First-principles data

| crystal | symmetry | method | shear elastic modulus [GPa] | Young's modulus [GPa] |
|---|---|---|---|---|
| LiTiO2 | I41/amd | DFT-r2SCAN | 126 | 304 |